LiNiNbO4 (C2/m)
functional: r2SCAN+U
ρ_calc: 4.66 g cm⁻³

Cr2SiB2 (Pmmn)
functional: r2SCAN
net magnetic moment μ: 0.0 μB/atom

NbMoFeB2 (Cmmm)
functional: r2SCAN
site magnetic moment (max.): 2.28 Bohr magnetons
saturation magnetisation μ_0M_s: 0.00 T
spin polarization ratio at the Fermi energy (absolute value): 0.0 %
energy by which FM order is favored over the best competing order: -34 meV per magnetic atom

LiInW2O8 (C2/c)
functional: r2SCANh
E_f: -2.3 eV atom⁻¹

MnGaO2(OH)·H2O (Pc)
functional: r2SCAN+U+rVV10
E_f: -1.5 eV atom⁻¹

MoBeB (Cmcm)
functional: r2SCAN
E_f: -0.2 eV atom⁻¹

MnCr2TeS3 (Cm)
functional: r2SCAN
net magnetic moment μ: 1.6 μB/atom

K4NaAl5Te10 (I4/m)
functional: HSEsol
E_f: -0.9 eV atom⁻¹

LiUIr2 (Fm-3m)
functional: PBE
ρ_calc: 15.36 g cm⁻³
energy relative to the most stable decomposition products: 91 meV per atom
cohesive energy: 6.00 eV atom⁻¹
density of states at the Fermi energy: 1.58 per eV per atom

alpha-SrGeO3
functional: r2SCAN
net magnetic moment μ: 0.0 μB/atom

K3Li9Bi4 (Pm-3m)
functional: HSE06
theoretical min. direct gap: 0.29 eV

Li5Lu5Mg2O12 (F222)
functional: r2SCANh
theoretical min. direct gap: 5.86 eV
ρ_calc: 7.11 g cm⁻³
energy relative to the most stable decomposition products: 46 meV per atom

Na2PbSiO5 (P4/nmm)
functional: PET-MAD, harmonic (on a structure that the potential relaxed and DFT didn't)
minimum optical mode frequency at Γ from a machine-learning force field (MLFF, imaginary modes negative): 77 cm⁻¹
MLIP highest zone-center phonon frequency without the non-analytical correction: 974 cm⁻¹
lowest cell-doubling zone-boundary phonon frequency (MLIP, imaginary modes shown as negative): 60 cm⁻¹
MLIP minimum phonon frequency ω_min (negative if imaginary, otherwise 0): 0 cm⁻¹
highest phonon wavenumber calculated with a machine-learning force field: 988 cm⁻¹
average vibrational frequency calculated with a machine-learned force field: 369 cm⁻¹

Ca3BeTiN4 (P-1)
functional: r2SCAN
theoretical min. direct gap: 2.68 eV

MnAs2O7 (C2)
functional: r2SCAN+U
mean atomic volume: 12 A^3/atom

CsLi2BP2 (I4/mmm)
functional: HSE06
theoretical min. direct gap: 2.59 eV

BaAuGa3 (I4mm)
functional: r2SCAN
net magnetic moment μ: 0.0 μB/atom

RbCoF4 (Cmcm)
functional: r2SCAN+U
ρ_calc: 3.75 g cm⁻³
energy relative to the most stable decomposition products: 13 meV per atom

NaGaCr2O8 (C2/m)
functional: r2SCAN
net magnetic moment μ: 0.0 μB/atom

LiAlC (F-43m)
functional: r2SCAN
E_f: -0.2 eV atom⁻¹

Y3BeB5 (P-62m)
functional: r2SCAN
E_f: -0.5 eV atom⁻¹

Ta2NiC (P4/nmm)
functional: r2SCAN
ρ_calc: 13.94 g cm⁻³
cohesive energy: 7.50 eV atom⁻¹
density of states at the Fermi energy: 0.49 per eV per atom

KNaAl2S4 (P2_1)
functional: r2SCAN+rVV10
mean atomic volume: 23 A^3/atom

KAg2As (I4_1/amd)
functional: HSE06
theoretical min. direct gap: 0.75 eV

Ni8H (Fm-3m)
functional: r2SCAN
net magnetic moment μ: 0.6 μB/atom

K2HgGeSe4 (I-42m)
functional: r2SCAN
E_f: -0.8 eV atom⁻¹

SmPd2As2 (I4/mmm)
functional: r2SCAN
remark: 4f moments left out
net magnetic moment μ: 0.0 μB/atom

NaH2P3O6F6 (Cmc21)
functional: r2SCAN+rVV10
net magnetic moment μ: 0.0 μB/atom

Hf2MnFe (P4/mmm)
functional: r2SCAN
E_f: -0.1 eV atom⁻¹

SbB3O6 (Cc)
functional: PBE
mean atomic volume: 25 A^3/atom

EuWO4Cl (P-1)
functional: r2SCAN
theoretical min. direct gap: 0.47 eV

PaTi2O2 (Cmmm)
functional: r2SCAN
bulk modulus K: 193 GPa